Calculated properties

At the ωB97M(2)//PBE0-D3(BJ) level, the gas-phase reaction Sn(NMe2)4 + H2S → Sn(NMe2)3(SH) + HNMe2 (remark: not checked against measurements; the reactants first form a complex; the barrier from the reactants' complex may be much higher) shows an activation enthalpy at 298 K (one step, from separated reactants) of -2.4 kJ/mol.
According to ωB97M-V//PBE0-D3(BJ), the gas-phase reaction TaI5 + H2S → TaI4(SH) + HI (remark: not checked against measurements; the barrier from the reactants' complex may be much higher) has an activation enthalpy at 298 K (one step, from separated reactants) of 25.1 kJ/mol, a Gibbs energy of activation at 298 K and 1 bar (one step, from separated reactants) of 71 kJ/mol, a Gibbs energy of activation at 500 K and 1 bar (one step, from separated reactants) of 103 kJ/mol and a Gibbs energy of activation at 700 K and 1 bar (one step, from separated reactants) of 134 kJ/mol.
At the ωB97M-V//PBE0-D3(BJ) level, the gas-phase reaction SiH3(OH) → SiH2 + H2O (remark: not checked against measurements) shows an activation enthalpy at 298 K (one step) of 327.6 kJ/mol, a Gibbs energy of activation at 298 K and 1 bar (one step) of 326 kJ/mol, a Gibbs energy of activation at 500 K and 1 bar (one step) of 325 kJ/mol and a Gibbs energy of activation at 700 K and 1 bar (one step) of 325 kJ/mol.
At the CCSD(T)//PBE0-D3(BJ) level, the gas-phase reaction InCl2(NEt2) → InCl2(NHEt) + C2H4 (remark: not checked against measurements) shows an activation enthalpy at 298 K (one step) of 264.5 kJ/mol.
At the PBE0-D3(BJ)//ωB97X-D3(BJ) level, the gas-phase ligand exchange ZrF4 + SiH2Cl2 → ZrClF3 + SiH2ClF (remark: not checked against measurements) shows an activation enthalpy at 298 K (from separated reactants, singlet path) of 33.1 kJ/mol.
At the ωB97M(2)//PBE0-D3(BJ) level, the gas-phase reaction La(NEt2)3 → LaH(NEt2)2 + EtN=CHMe (remark: not checked against measurements; the saddle lies below the separated products) shows an activation enthalpy at 298 K (one step) of 91.2 kJ/mol.
According to r2SCAN-D4//ωB97X-D3(BJ), the gas-phase reaction Si(CH3)2(N(CH3)2)2 + HOSiH2OSiH2OH → Si(CH3)2(N(CH3)2)(OSiH2OSiH2OH) + HN(CH3)2 (second reactant: a molecular model of a pair of neighbouring silanols; surface modeled: silica) (remark: not checked against measurements; a proton relay through the neighboring OH wasn't searched, and can be far lower; part of the path wasn't followed, so the barrier may be higher) has an activation enthalpy at 298 K (from separated reactants, singlet path) of 18.8 kJ/mol.
At the r2SCAN-D4//ωB97X-D3(BJ) level, the gas-phase protolysis Ru(dmpd)2 + HCOOH → Ru(HCOO)(dmpd) + Hdmpd (Hdmpd: 2,4-dimethyl-1,3-pentadiene, dmpd: 2,4-dimethylpentadienyl) (remark: the same calculation in ωB97M-V missed its lab check on activation energies; the saddle lies below the separated products; part of the path wasn't followed, so the barrier may be higher) shows an activation enthalpy at 298 K (from separated reactants, singlet path) of 15.9 kJ/mol.
At the ωB97M-V//ωB97X-D3(BJ) level, the gas-phase reaction Si(CH3)3(N(CH3)2) + Si(OCH3)(OSiH3)3 → Si(CH3)3(OCH3) + Si(OSiH3)3(N(CH3)2) (second reactant: a molecular model of a methoxy group; surface modeled: silica) (remark: not checked against measurements; part of the path wasn't followed, so the barrier may be higher) shows an activation enthalpy at 298 K (from separated reactants, singlet path) of 55.4 kJ/mol.
According to ωB97M-V//PBE0-D3(BJ), the gas-phase reaction SiHMe3 + H2O → SiHMe2(OH) + CH4 (remark: not checked against measurements; the barrier from the reactants' complex may be much higher) has an activation enthalpy at 298 K (one step, from separated reactants) of 188.7 kJ/mol, a Gibbs energy of activation at 298 K and 1 bar (one step, from separated reactants) of 231 kJ/mol, a Gibbs energy of activation at 500 K and 1 bar (one step, from separated reactants) of 260 kJ/mol and a Gibbs energy of activation at 700 K and 1 bar (one step, from separated reactants) of 290 kJ/mol.
According to ωB97M-V//PBE0-D3(BJ), the gas-phase reaction Hf(nBu)(NMe2)3 → HfH(NMe2)3 + C4H8 (C4H8: 1-butene) (remark: not checked against measurements) has an activation enthalpy at 298 K (one step) of 129.6 kJ/mol, a Gibbs energy of activation at 298 K and 1 bar (one step) of 134 kJ/mol, a Gibbs energy of activation at 500 K and 1 bar (one step) of 136 kJ/mol and a Gibbs energy of activation at 700 K and 1 bar (one step) of 138 kJ/mol.
According to PBE0-D3(BJ)//ωB97X-D3(BJ), the gas-phase reaction Ru(C2H5)Cp(CO) + Si(OH)(OSiH3)3 → RuH(OSi(OSiH3)3)(C2H5)Cp(CO) (second reactant: a molecular model of a lone silanol; surface modeled: silica) (remark: not checked against measurements) has an activation enthalpy at 298 K (from separated reactants, singlet path) of 61.7 kJ/mol.
At the CCSD(T)//ωB97X-D3(BJ) level, the gas-phase insertion Si(CH3)3(N(CH3)2) + SiH2 → CH3N(CH3)Si(CH3)2SiH2CH3 (remark: the same calculation in ωB97M-V missed its lab check on activation energies) shows an activation enthalpy at 298 K (from separated reactants, singlet path) of 30.1 kJ/mol.
At the ωB97M(2)//PBE0-D3(BJ) level, the gas-phase reaction SiI4 + H2O → SiI3(OH) + HI (remark: not checked against measurements; the barrier from the reactants' complex may be much higher) shows an activation enthalpy at 298 K (one step, from separated reactants) of 80.1 kJ/mol.
At the PW6B95-D3(BJ)//ωB97X-D3(BJ) level, the gas-phase reaction Ru(dmbd)(CO)2 + cyclo[NHSiH2NHSiH2] → RuH(cyclo[NSiH2NHSiH2])(dmbd)(CO)2 (second reactant: a molecular model of a silazane ring of two Si; surface modeled: silicon nitride; dmbd: 2,3-dimethylbutadiene) (remark: not checked against measurements; a structure keeps a stray imaginary mode; part of the path wasn't followed, so the barrier may be higher) shows an activation enthalpy at 298 K (from separated reactants, singlet path) of 68.2 kJ/mol.
According to r2SCAN-D4//ωB97X-D3(BJ), the gas-phase protolysis WF6 + N2H4 → W(NH2NH)F5 + HF (remark: the same calculation in ωB97M-V missed its lab check on activation energies) has an activation enthalpy at 298 K (from separated reactants, singlet path) of 58.7 kJ/mol.